[r2SCAN] ZrTi5Fe6 (space group Cmmm): enthalpy of formation = -0.2 eV/atom
[r2SCAN+rVV10] FeTe (space group Cmme): enthalpy of formation = -0.1 eV/atom
[r2SCAN+U] MnRhO4 (space group Cmmm): enthalpy of formation = -1.4 eV/atom
[r2SCAN+rVV10] Rb2AuIBr6 (space group P21/c): enthalpy of formation = -0.9 eV/atom
[r2SCAN] Zn4P6N12Se (space group I-43m): enthalpy of formation = -0.7 eV/atom
[r2SCAN] FeNiP6 (space group C2/m): enthalpy of formation = -0.4 eV/atom
[r2SCAN] BaRuO5 (space group R-3c): enthalpy of formation = -1.4 eV/atom
[r2SCAN+rVV10] CsPuSnTe3 (space group P21/m): enthalpy of formation = -1.1 eV/atom
[r2SCAN+rVV10] La4PSe3 (space group I4/mmm): enthalpy of formation = -2.2 eV/atom
[r2SCAN] Li3Sr3La5O12 (space group Pm): enthalpy of formation = -3.1 eV/atom
[r2SCAN+U+rVV10] KCdMnCl6 (space group C2/c): enthalpy of formation = -1.5 eV/atom
[r2SCAN+rVV10] Rb2KCdCl5 (space group Immm): enthalpy of formation = -2.0 eV/atom
[r2SCAN] Ag10In3 (space group P63/m): enthalpy of formation = -0.1 eV/atom
[r2SCAN+rVV10] RbZr2Se6 (space group Immm): enthalpy of formation = -1.4 eV/atom
[r2SCAN] Hf6Fe5Cu (space group Immm): enthalpy of formation = -0.1 eV/atom
[r2SCAN] TiMo3N4 (space group Pm-3m): enthalpy of formation = -0.6 eV/atom